Computed values

NbHf2C3 in I4/mmm, #139; LDA; density of states N(E) averaged over approximately EF ± 0.2 eV: 0.246 states/eV per atom